We ran r2SCAN on a neutral vacant palladium site (Va_Pd) (site 1 of 5) in intermetallic La3TiPd12 in P4/mmm (32 atoms/cell) and found that its electronic DOS in a window of about ±0.4 eV centered on the Fermi energy is 0.266 states/eV per atom.

When a neutral gold-on-indium antisite defect (Au_In) in intermetallic AuCu4In in F-43m (24 atoms/cell) is calculated with WC, the electronic DOS in a window of about ±0.4 eV centered on the Fermi energy is 0.328 states/eV per atom.